Simulation summary

When a neutral Na vacancy (V_{Na}) (site 1 of 2) in K2Na3AuO4 [C2/m] (30-atom host supercell) is calculated with DFT (r2SCAN), the avg. 1NN radial relaxation around the defect (+ outward, − inward) is 0.146 Å and the largest displacement of a host atom is 0.215 Å.
When Ta4MoS3Se7 [Cm] is calculated with MS1, the density of electronic states g(E) within roughly 0.4 eV on either side of the Fermi level is 0.526 states/eV per atom.
We ran hybrid DFT (HSE06) on a Co substitutional on Nb (Co_{Nb}) in LiNbO2 [P63/mmc] (1/8 substitution) and found that its calculated max. energy gap near EF is 0.533 eV, its calculated electronic gap between occupied and empty levels is 0.533 eV, its net spin magnetization integrated over the cell is 4 μB and its maximum local spin moment is 2.498 μB.
We ran DFT (r2SCAN) on Al4N3P [Pm] and found that its average volume per atom is 12 Å^3/atom.
When Hf2AgZn2 [P4/mbm] is calculated with PET-OMat-S (machine-learned potential), the ΔEf is -0.1 eV/atom.
When a neutral P-on-I antisite (P_{I}) in Ba2PI [R-3m] (28-atom host supercell) is calculated with TM, the net spin magnetization integrated over the cell is 2 μB and the maximum local spin moment is 0.425 μB.
When FeRhPdZn [F-43m] is calculated with hybrid DFT (HSE06), the density of electronic states g(E) within roughly 0.2 eV on either side of the Fermi level is 0.439 states/eV per atom, the spin polarization near the Fermi level is -58.78 % and the maximum local spin moment is 3.700 μB.
When the (100) surface of CSi7 [C2/m] (3.7 Å film) is calculated with vdW-DF-cx, the vacuum work function is 4.6 eV.
When Hg2SiTe4 [I-4] is calculated with DD-r2SCANH, the calculated max. energy gap near EF is 1.303 eV and the calculated electronic gap between occupied and empty levels is 1.303 eV.
When Sc2Te [I4/mmm] is calculated with SOGGA, the density of electronic states g(E) within roughly 0.4 eV on either side of the Fermi level is 0.940 states/eV per atom.
When the (110) MgMnAu2 surface [Fm-3m] (film thickness 4.5 Å) is calculated with DFT (r2SCAN), the specific surface energy is 1.0 J/m2.
When the (101) surface of BaRh2Ge2 [I4/mmm] (3.9 Å film) is calculated with DFT (PBEsol), the specific surface energy is 1.3 J/m2.
We ran r2SCAN+D3(BJ)-ATM on a Ge substitutional on Ga (Ge_{Ga}) in YCu3Ga2 [P63/mmc] (1/12 substitution) and found that its density of electronic states g(E) within roughly 0.4 eV on either side of the Fermi level is 0.390 states/eV per atom.
We ran DFT (PBEsol) on the (001) K4InBr5 surface [I4/m] (film thickness 9.8 Å) and found that its specific surface energy is 0.1 J/m2.
When a 2D form of BaSeS [Cmcm] (1-layer slab) is calculated with r2SCAN+D3(BJ), the E_vac − E_VBM is 5.0 eV.
We ran DFT (PBEsol) on Sc3RhNi2 [P4/mmm] and found that its average volume per atom is 16 Å^3/atom.